First-principles data

According to PBEsol, the neutral Ga vacancy (8-fold site) in SrAu$_6$Ga$_4$ (P-6m2, #187) (33-atom host supercell) has a mean density of states in a window of roughly ±0.4 eV centred on E$_F$ of 0.358 states/eV per atom.
According to r²SCAN, Hg substituting for Ag in PtAgF4 (Fmmm) (1 in 4) has a mean density of states in a window of roughly ±0.4 eV centred on E$_F$ of 0.947 states/eV per atom.